## bare MgO(100) surface, O atom (bonded to 2 H, and to Mg of the surface; donating an H bond to O) of intact adsorbed H2O, surface concentration Γ = 0.71 nm⁻²
HSE06 ΔSCF on r²SCAN+rVV10 geometries results
O 1s core ionization energy (relative to the vacuum level of the surface with no adsorbate, calibrated using one experimental peak): 537.89 eV
binding energy offset of the oxygen 1s photoemission peak from the substrate's own peak: 4.19 eV

## gaseous AsCl2(NHMe), name: dichloro(methylamino)arsine
ωB97M-V without VV10//ωB97X-D3(BJ) results
permanent dipole moment: 2.88 D

## a-InGaZnO4 (cooling rate 270 K/ps), O atom (bonded to 2 In and 1 Zn; 3.73 Å from the defect) at interstitial H (charge +1; as a hydroxyl; nearest metals Zn at 2.4 Å, Zn at 2.6 Å, In at 2.7 Å, Ga at 3.0 Å and In at 3.0 Å)
r2SCAN results
remark: not checked against measurements; a learned potential made the glass; includes a lasting rearrangement of the glass; without the cell's charged background, about 0.2 eV higher per unit of positive charge; with the core hole its sign may differ
initial-state O 1s core-level binding energy shift relative to the O average in the defect-free film: -0.48 eV
O 1s binding energy shift in the initial-state approximation, relative to the same atom without the defect: 0.07 eV

## gas-phase dissociation ZnEt(OtBu)⁻ → ZnEt + OtBu⁻
ωB97M-V//ωB97X-D3(BJ) results
remark: not checked against measurements; the ion is at best metastable
D(0 K): 1.87 eV

## interstitial O at the Σ7 (321)[-111] symmetric tilt grain boundary in CsCl-type RuAl, 1 solute atom per 1.00 nm²
RPBE results
remark: not checked against measurements
E_seg,min (bulk interstitial reference in RuAl, negative = bound): -1.04 eV

## a-SiO2 (4.1 OH/nm²), reaction O-H* + RuO4 → O-RuO3(OH)* at a full inhibitor layer of butanoic acid (bound by nPrCOOH + OH* → C4H7O2* + H2O; 3.4 per nm²), less one molecule per cell,, cell footprint 1.45 nm²
HSE06-D3(BJ)//r²SCAN+rVV10 results
remark: not checked against measurements; its electronic state is in doubt; one patch of a glass that a learned potential made; the slab has a lower form
energy of the adsorbed products relative to the separated reactants: 0.74 eV

## Ge, Mg_{Ge}, charge state -2, free-carrier scattering neglected, defect concentration 1 × 10²⁰ cm⁻³
r²SCAN + T-matrix and Boltzmann transport results
remark: this method missed its lab check on dopants that give free carriers
loss of lattice thermal conductivity (LTC) at 300 K: 41 %
Δ(1/κ) at 300 K: 11 m K/kW

## amorphous HfO2 with 6.7 OH per nm², reaction OH* + toluidine → C7H8N* + H2O (toluidine = p-toluidine), 1.19 nm² cell, gas at 10 Pa
transition-state theory on r²SCAN+rVV10 results
remark: this method missed its lab check on sticking probabilities; one patch of a glass that a learned potential made; with estimated vibrations
log10 of the site-normalized net reaction rate in s⁻¹ at 150 °C, with competing channels neglected: -6.6
log10 of the site-normalized net reaction rate in s⁻¹ at 250 °C, with competing channels neglected: -3.0
log10 of the site-normalized net reaction rate in s⁻¹ at 350 °C, with competing channels neglected: -2.2
log10 of the site-normalized net reaction rate in s⁻¹ at 450 °C, with competing channels neglected: -1.7

## O2 adsorbed on fluorinated wurtzite ZnO(10-10), with 11.9 F per nm², coverage 0.75 per nm², intact
rev-vdW-DF2//r²SCAN+rVV10 results
remark: not checked against measurements; the surface is metastable, as it has a lower form
E_ads (negative for stable adsorption): -0.12 eV

## gaseous Rh(OMe)2, name: dimethoxorhodium
ωB97M-V//ωB97X-D3(BJ) results
contribution of rhodium 4d atomic orbitals to the molecular orbital holding the excess electron in the rearranged anion: 76 %
contribution of rhodium 5s atomic orbitals to the molecular orbital holding the excess electron in the rearranged anion: 19 %
r_rms of the excess-electron orbital (rearranged anion): 1.3 Å

## Al substitutional at the W site of freestanding single-layer 2H-WS2
rev-vdW-DF2 results
remark: not checked against measurements
energy to form the neutral defect, taking Al(fcc) and W(bcc) as reference states: 3.10 eV

## Ti(NH)Br4 adsorbate on the N/Ti-terminated TiN(100) facet
r²SCAN+rVV10//rev-vdW-DF2 results
remark: the same calculation in rev-vdW-DF2 missed its lab check
formation energy referenced to solid Ti and gas-phase HBr, NH3 and H2: -9.34 eV

## rutile SnO2(110), hydroxylated with 4.7 terminal OH/nm² and 4.7 bridging OH/nm², reaction O-H* + SnI4 → O-SnI3* + HI (first ligand exchange), cell cross-section 1.29 nm² parallel to the surface
HSE06-D3(BJ)//r²SCAN+rVV10 results
remark: r2SCAN+rVV10 missed its lab check on barriers; a higher saddle may lie on the way; includes a rearrangement after desorption; no saddle was found; other bonds change too; sensitive to the slab's thickness
overall kinetic barrier for reaction and desorption (largest cumulative climb between any state and a later one): 1.12 eV

## cluster of 3 Sn atoms on graphene, before reaction with the surface
rev-vdW-DF2 results
remark: the same calculation in r2SCAN+rVV10 missed its lab check; the heaped form may be barely stable, or a saddle
energy of the heaped or upright form less the flat-lying form: 0.10 eV

## bond scission in SiCl2OH* yielding SiClOH* + Cl* on hexagonal MoSi2(10-11) terminated by Si atoms
harmonic transition-state theory on rev-vdW-DF2 results
remark: this method missed its lab check on barriers
log10 of the forward rate constant in s⁻¹ at 200 °C: 8.7
log10 of the forward rate constant in s⁻¹ at 300 °C: 9.5
log10 of the forward rate constant in s⁻¹ at 400 °C: 10.0
log10 of the reverse rate constant in s⁻¹ at 300 °C, per site at unit coverages: 6.4

## Ru, diffusion of interstitial C, path: the lowest for long-range travel along one line
RPBE results
E_mig: 1.40 eV

## fcc Cu Σ7 (321)[-111] symmetrical tilt boundary containing Cl, 1 solute atom per 0.96 nm²
r2SCAN results
remark: this method missed its lab check
segregation energy at the most stable site, relative to a substitutional site in bulk Cu (negative = favorable segregation): -1.03 eV

## monoclinic (P21/c) ZrO2 with Zn on 3.12% of the cation sites and Mo on 3.12% of the cation sites, stress-free, one quasi-random Zr30ZnMoO64 cell
HSE06 results
remark: not checked against measurements
calculated band gap (counting any defect levels): 3.2 eV

## fifth transition state in the aqueous cleavage of the Si-N bond of Si(SiH3)(NH2)2-NHSiH3 (a cluster model of silicon-rich nitride) by water (helped by H3PO4), 3 further explicit waters, etchant at 1 mol/L, associative path; at this point: Si-N breaks
B3LYP-D4/C-PCM results
Si–N_LG distance (LG: leaving group): 2.422 Å
imaginary frequency magnitude: 83 1/cm

## ordered Hf0.5Zr0.5O2 (Pc, #7), C_{O}–H_{i} center, polar orthorhombic phase, Hf and Zr in alternate (001) planes, charge 0, spin 1/2, on the O site with 2 Hf and 1 Zr at a mean 2.11 Å, about C1 symmetry, nucleus: Zr with 6 O at 2.05 to 2.29 Å and 1 C at 2.30 Å, 2.3 Å from the atom with the most spin
HSE06 results
remark: this charge is never the stable one
CQ(⁹¹Zr): -20.8 MHz
EFG asymmetry (Vxx − Vyy)/Vzz: 0.35
net unpaired spin inside the atomic Voronoi polyhedron: 0.048 electrons
PAW-sphere s spin population of the atom: 0.010 electrons
Np↑ − Np↓ in the atom's PAW sphere: 0.005 electrons
integrated d spin density inside the atomic PAW sphere: 0.026 electrons

## clean Si(001)-2×1, calculated in a cell of four dimers, reaction GeH4(g) → GeH3* + H* (dissociative adsorption) at the two atoms of one dimer (bare Si and bare Si), 1.18 nm² cell
transition-state theory on rev-vdW-DF2//r²SCAN+rVV10 results
remark: r2SCAN+rVV10 missed its lab check on barriers
common logarithm of the barrier-crossing frequency per free site, in s⁻¹, from the gas at 1 Torr and 400 °C: 2.8
common logarithm of the barrier-crossing frequency per free site, in s⁻¹, from the gas at 1 Torr and 600 °C: 2.9
common logarithm of the barrier-crossing frequency per free site, in s⁻¹, from the gas at 1 Torr and 800 °C: 2.9
common logarithm of the barrier-crossing frequency per free site, in s⁻¹, from the gas at 1 Torr and 1000 °C: 3.0
common logarithm of the rate constant in s⁻¹ for the adsorbed reactant to cross the barrier at 400 °C: 9.6
common logarithm of the rate constant in s⁻¹ for the adsorbed reactant to cross the barrier at 600 °C: 10.3

## gas-phase abstraction Nb((CH3)3CN)(N(CH3)2)3 + H → Nb((CH3)3CN)(CH3NCH2)(N(CH3)2)2 + H2
ωB97X-D3(BJ) results
Hirshfeld charge of Nb in the first product: 0.78 e
newly formed H–H bond length in the second product: 0.76 Å
Mayer BO (new H-H bond, product 2): 1.00

## the reaction Al(N(CH3)2)2(Cp)* → Al(N(CH3)2)2* + (Cp)* on Al/Co-terminated CoAl(110)
harmonic transition-state theory on optB88-vdW//rev-vdW-DF2 results
remark: the same calculation in rev-vdW-DF2 missed its lab check on barriers; the program warned about an electronic state
log10 of the forward rate constant in s⁻¹ at 200 °C: 8.8
log10 of the forward rate constant in s⁻¹ at 300 °C: 9.7
log10 of the forward rate constant in s⁻¹ at 400 °C: 10.3

## 4H-SiC (P6_3mc, #186), F_{C}–V_{C} center, 4H polytype, charge 0, spin 1/2, on the quasi-cubic site of C and the quasi-cubic site of C, about C1 symmetry, nucleus: C with 4 Si at 1.86 to 1.89 Å, 1.86 Å from the atom with the most spin
HSE06 results
¹³C Fermi contact term a: 4.04 MHz
dipolar part of the ¹³C hyperfine interaction, (A∥ − A_iso)/2: 3.19 MHz
net unpaired spin inside the atomic Voronoi polyhedron: 0.034 electrons
PAW-sphere s spin population of the atom: 0.001 electrons
Np↑ − Np↓ in the atom's PAW sphere: 0.009 electrons

## amorphous gallium-zinc oxide (2:1 Ga:Zn), O atom (neighbours Ga at 1.82 Å (which has 4 O), Ga at 1.90 Å (3 O), Ga at 1.90 Å (4 O); 2.93 Å from the defect) at an O vacancy holding one H (charge 0; as H on metal; the missing O was bonded to 3 Ga; nearest metals Ga at 1.6 Å, Ga at 1.9 Å, Ga at 2.1 Å, Ga at 3.6 Å and Ga at 3.6 Å)
LAK on r²SCAN geometries results
remark: a learned potential made the glass; this form is never the stable one in HSE06
integrated s spin density within the atom's PAW sphere: 0.010 electrons
np↑ − np↓ within the atomic PAW sphere: 0.077 electrons

## bare Ir(111), O atom (bonded to 3 Ir of the surface) of reacted N2O (split into N2 (on Ir) and O (on Ir)), coverage 0.98 per nm²
RPBE ΔSCF on r²SCAN+rVV10 geometries results
remark: not checked against measurements; other products may be lower
O 1s BE shift (after adding the work function of the surface without adsorbates, reference: O attached to N in N2O vapor): -6.01 eV

## aqueous cleavage of the Si-N bond of Si(NHSiH3)3-NH2 (a cluster model of silicon nitride) by HO2⁻ (keeping its O-O bond), 3 additional explicit H₂O, etchant at 1 mol L⁻¹, associative reaction path
ωB97M-V/C-PCM//B3LYP-D4 results
remark: this method missed its lab check; the change with temperature is unreliable; ωB97M-V's Si-N barriers are far below those from measured etch rates
log10 of the per-bond transition state theory rate in s⁻¹ at 80 °C in 1 M etchant: 2.6

## gas-phase reaction Te(SiMe3)2 → Te(SiMe3) + SiMe3
a collision-limit estimate on CCSD(T)//PBE0-D3(BJ) results
remark: not checked against measurements; spin-orbit coupling is treated only roughly
upper-bound log10 k(p→∞) at 200 °C, with k in s⁻¹: -12.7
upper-bound log10 k(p→∞) at 300 °C, with k in s⁻¹: -7.1
upper-bound log10 k(p→∞) at 400 °C, with k in s⁻¹: -3.1

## hafnon (HfSiO4), La_{Si}
DD-RSH-CAM results
remark: a charge may not be stable; this method missed its lab check on levels
FWHM at 300 K of the luminescence from electron capture by a centre of charge 0: 0.96 eV

## a-Al2O3 (7.2 OH/nm²), Mo(CO)6 adsorbed on a full inhibitor layer of butyltrihydroxysilane (bound by Si(nBu)(OH)3 + OH* → SiC4H11O3* + H2O; 3.6 per nm²), cell footprint 1.11 nm²
transition-state theory on r²SCAN+rVV10 results
remark: not checked against measurements; one patch of a glass that a learned potential made; the reference layer relaxed to a lower form; the slab has a lower form; with estimated vibrations
log10 of the prefactor of molecular desorption in s⁻¹ at 250 °C: 16.4

## cubic rocksalt (B1) AlN with zinc and tungsten substituting 25% and 8.33% of the cations, respectively, relaxed lattice parameters and positions (zero stress), one Al32Zn12W4N48 SQS, no configurational averaging
LDA results
remark: not checked against measurements
lattice parameter a: 4.116 Å

## Ti-doped monoclinic HfO2 (P21/c) with 18.8% of cation sites substituted, relaxed lattice parameters and positions (zero stress), one Hf26Ti6O64 SQS, no configurational averaging
HSE06 results
remark: not checked against measurements
tr(ε∞)/3: 4.52